Computed values

Crystal & Space group & System & Functional & Mean density of states in a window of roughly ±0.2 eV centred on E$_{F}$ [states/eV per atom] & Strain energy E$_{s}$ [meV/atom] & Uniaxial normal stress (compression negative) [GPa] \\
\hline
PdNi$_{3}$Si$_{4}$ & No. 6 & under uniaxial strain of +1.2% in the [001] direction & r2SCAN & 0.266 & 1.030 & 2.057 \\